Simulation summary

Ga substituting for Sn (site 2 of 2) in Sn3GeO8 [Immm] (1 in 6) was studied in PBEsol (remark: doubtful: it includes the strain energy of another functional's geometry), where its substitution energy equals 1.6 eV.
Within PET-OMAD-S (machine-learned potential), gallium incorporated on the tin sublattice in ordered Sn₀.₂₅Ge₀.₇₅ [Fmm2, no. 42] (1 in every 8 substituted) is found to have a substitution energy of -0.1 eV.
Al substituting for Ga (site 1 of 2) in ScInGa2O6 [R3] (1 in 8) was studied in PET-OMat-S (machine-learned potential), where its substitution energy equals -2.9 eV.
Te substituting for Sb in In2PSb [P3m1] (1 in 9) was studied in PET-OMat-S (machine-learned potential), where its substitution energy equals -0.6 eV.
Within MACE-MPA-0 (machine-learned potential), Cl substituting for C in Hf2CN [P-1] (1 in 8) is found to have a substitution energy of 2.4 eV.
Within PBEsol, O substituting for F in rutile MgF2 [P42/mnm] (1 in 16) is found to have a substitution energy of 4.1 eV.
Fluorine incorporated on the oxygen sublattice in Ge₂N₂O [Cm, no. 8] (1 in every 6 substituted) was studied in SevenNet-l3i5 (machine-learned potential), where its substitution energy equals 0.5 eV.
Within PET-OMat-S (machine-learned potential), zinc incorporated on the gallium sublattice (site 2 of 4) in Ga₂AlN₂P [Cm, no. 8] (1 in every 8 substituted) is found to have a substitution energy of 0.5 eV.
Zinc incorporated on the aluminum sublattice in cubic Laves phase CaAl₂ (1 in every 16 substituted) was studied in PBEsol (remark: doubtful: it includes the strain energy of another functional's geometry), where its substitution energy equals 0.3 eV.
Within PBE, germanium incorporated on the phosphorus sublattice (site 4 of 5) in ordered In₀.₆Al₀.₄P [Cm, no. 8] (1 in every 15 substituted) is found to have a substitution energy of 1.7 eV.
Scandium incorporated on the zirconium sublattice in MgZn2-type ZrOs₂ (1 in every 12 substituted) was studied in PBEsol, where its substitution energy equals 0.1 eV.
Zn substituting for Cu in Cu [Fm-3m] (1 in 27) was studied in r²SCAN, where its substitution energy equals -0.2 eV.
Within rev-vdW-DF2, chromium incorporated on the molybdenum sublattice in ordered W₀.₅Mo₀.₅S₂ [P6̄m2, no. 187] (1 in every 4 substituted) (remark: doubtful) is found to have a substitution energy of 0.8 eV.
Antimony incorporated on the sulfur sublattice in Ga₂CS [R3m, no. 160] (1 in every 7 substituted) was studied in LDA (remark: doubtful: it includes the strain energy of another functional's geometry), where its substitution energy equals 3.1 eV.
Within SevenNet-0 (machine-learned potential), tin incorporated on the aluminum sublattice (site 2 of 2) in InGaAl₂O₆ [R3, no. 146] (1 in every 8 substituted) is found to have a substitution energy of 4.6 eV.
Within PBE, N substituting for O (site 2 of 2) in ZnFe2HfO6 [R3] (1 in 24) is found to have a substitution energy of 3.7 eV.
Tantalum incorporated on the niobium sublattice in Zr₂NbMoN₄ [Pmm2, no. 25] (1 in every 4 substituted) was studied in MACE-MPA-0 (machine-learned potential), where its substitution energy equals 0.0 eV.
Tin incorporated on the boron sublattice in In₂BAs₃ [P3m1, no. 156] (1 in every 4, with +3% equibiaxial strain parallel to (0001) in the ordered crystal's frame) was studied in RPBE+D3 (remark: doubtful: it includes the strain energy of another functional's geometry), where its substitution energy equals -2.8 eV.
Within SCAN, Y substituting for Zr in C15 ZrMo2 [Fd-3m] (1 in 8) (remark: doubtful: it includes the strain energy of another functional's geometry) is found to have a substitution energy of 0.9 eV.
Within PET-OMAD-S (machine-learned potential), germanium incorporated on the arsenic sublattice (site 5 of 5) in Ba₇Ga₄As₉ [Pmmn, no. 59] (1 in every 18 substituted) is found to have a substitution energy of 1.4 eV.
Within rev-vdW-DF2, indium incorporated on the tin sublattice (8-fold site) in Sn₂Ge₂SeTe₃ [Pm, no. 6] (1 in every 8 substituted) is found to have a substitution energy of 0.3 eV.
In substituting for Ge in GeSi3 [R-3] (1 in 8) was studied in PET-MAD-S 1.6 (machine-learned potential), where its substitution energy equals 0.4 eV.
Within PBE, gold incorporated on the nickel sublattice in RhPtNiAl₃ [C2, no. 5] (1 in every 4 substituted) (remark: doubtful: it includes the strain energy of another functional's geometry) is found to have a substitution energy of 0.7 eV.
Within MACE-MPA-0 (machine-learned potential), arsenic incorporated on the sulfur sublattice in a sheet of Hf₃Se₅S (1 in every 4 substituted) is found to have a substitution energy of 2.2 eV.
Within vdW-DF, V substituting for Cr in CrSi2 [I4/mmm] (1 in 9) (remark: doubtful: it includes the strain energy of another functional's geometry) is found to have a substitution energy of -0.2 eV.
Within PET-MAD-S 1.6 (machine-learned potential), selenium incorporated on the phosphorus sublattice in antifluorite Ir₂P (1 in every 8 substituted) is found to have a substitution energy of 3.2 eV.
Within PBEsol, selenium incorporated on the nitrogen sublattice (next to 2 In and 4 Sc) in ordered Sc₀.₅In₀.₅N [P4/mmm, no. 123] (1 in every 16 substituted) is found to have a substitution energy of 2.4 eV.
Within SevenNet-0 (machine-learned potential), chlorine incorporated on the oxygen sublattice in cubic ReO₃ [Pm3̄m, no. 221] (1 in every 24 substituted) is found to have a substitution energy of 2.3 eV.
Within LDA, bismuth incorporated on the sulfur sublattice (site 1 of 4) in HgMg₄ZnS₄Se₂ [Cm, no. 8] (1 in every 8 substituted) (remark: doubtful: it includes the strain energy of another functional's geometry) is found to have a substitution energy of 3.9 eV.
Niobium incorporated on the tantalum sublattice in Ta₂O₅ [Cmmm, no. 65] (1 in every 8 substituted) was studied in PBE, where its substitution energy equals 0.5 eV.
Chlorine incorporated on the fluorine sublattice in CaF₂ [Fm3̄m, no. 225] (1 in every 32 substituted) was studied in PBE+D3 (remark: doubtful: it includes the strain energy of another functional's geometry), where its substitution energy equals 3.2 eV.
Within r²SCAN, antimony incorporated on the selenium sublattice in Mg₆S₅Se [P3m1, no. 156] (1 in every 4 substituted) (remark: doubtful: it includes the strain energy of another functional's geometry) is found to have a substitution energy of 3.7 eV.